Calculated properties

compound & symmetry & system & functional & calculated band gap [eV] \\
\hline
Cd$_2$SnO$_3$ & P-3m1 & - & r2SCAN & 0.00 \\
TiMnAu$_6$ & P4/mmm & - & PBEsol & 0.00 \\
MgGa$_2$SnN$_4$ & Pmm2 & under uniaxial strain of -1.2% in the [010] direction & r2SCAN & 0.90 \\
carbon ditelluride & Pbcn & - & r2SCAN+D3(BJ) & 0.99 \\
C$_{10}$H$_{18}$Br$_2$N$_4$S$_2$Sn & P-1 & - & vdW-DF2 & 3.38 \\
SiNH$_6$F & R3m & P = 1 GPa & r2SCAN+D3(BJ) & 5.50 \\
LiZrCoPb & F-43m & - & HSE06 & 1.41 \\
In$_3$Al$_2$Ga$_2$Sb$_2$As$_5$ & Cm & - & HSE06 & 0.68 \\
Co2PdFe4 & I4mm & +0.8% biaxial strain in the (110) plane & r2SCAN & 0.00 \\
InGa$_3$Al$_3$As$_7$ & R3m & biaxially strained by -2.25% in the (0001) plane & HSE06 & 1.27 \\
Na2CuSnCl6 & R3 & at 1 GPa & HSE06 & 0.00 \\
Hf$_2$SnSSe$_5$ & P3m1 & biaxially strained by -2% in the (0001) plane & HSE06+D3 & 0.86 \\